First-principles data

Calculations on neutral antisite Na on the In sublattice (NaIn) (site 2 of 2) in Na2In2GeSe6 (Cc, No. 9) (relative to the pure elements, supercell of 44 atoms) with r2SCAN+D3(BJ)-ATM (remark: doubtful: it includes the strain energy of another functional's geometry) yield a formation energy of 2.22 eV.
Calculations on a neutral Zr vacancy (VZr) in ZrZnGa2 (P4/mmm, No. 123) (relative to the pure elements, supercell of 32 atoms) with r2SCAN (remark: doubtful) yield a formation energy of 2.58 eV.